Simulation summary

W17O47 (space group P2/m) | HSE06 hybrid DFT | theoretical bandgap energy 0.0 eV
Pt3Bi4Te2 (space group P31m) | r²SCAN+rVV10 | E_form -0.3 eV atom⁻¹
Sn2TeS (space group P21/m) | r²SCAN+rVV10 | shear modulus of elasticity 17 GPa | E 43 GPa
CrAl7 (space group Fm-3m) | r2SCAN meta-GGA | volume 16 Å3/atom